Computed values

1. AgCuIn2S4 (I-42m), (100) surface, 5.6 Å film: GGA-PBEsol surface energy per unit area 0.6 J/m2
2. Cr3N (11-20) (P6322), 4.6 Å film: PET-OMat-S (machine-learned potential) surface energy per unit area 2.5 J/m2
3. GaGeInTe3 (11-20) (P3m1), 6.3 Å film: GGA-PBEsol surface energy per unit area 0.4 J/m2
4. La5RuTe4 (001) (I4/m), 6.4 Å film: HSE (remark: doubtful: it includes the strain energy of another functional's geometry) surface energy per unit area 0.4 J/m2
5. full-Heusler Co2FeGa (110), 8.0 Å film: rev-vdW-DF2 (remark: doubtful: it includes the strain energy of another functional's geometry) surface energy per unit area 2.3 J/m2
6. Ir5Ta (100) (Cmmm), 3.9 Å film: MACE-MPA-0 (machine-learned potential) surface energy per unit area 2.7 J/m2
7. NbTa3V (100) (C2/m), 19.8 Å film: LDA (remark: doubtful: it includes the strain energy of another functional's geometry) surface energy per unit area 3.1 J/m2
8. Ba5In2Zn (010) (Pbam), 7.1 Å film: GGA-PBEsol surface energy per unit area 0.4 J/m2
9. Sc3RhCu2 (P-3m1), (10-10) surface, 7.8 Å film: GGA-PBEsol surface energy per unit area 1.7 J/m2
10. thallium chloride (TlCl) (Fm-3m), (001) surface, 9.5 Å film: HSE surface energy per unit area 0.1 J/m2
11. AlAuNb (11-20) (P63/mmc), 4.4 Å film: GGA-PBEsol surface energy per unit area 1.6 J/m2
12. NPtScTi2 (100) (I4/mcm), 8.5 Å film: GGA-PBEsol surface energy per unit area 2.2 J/m2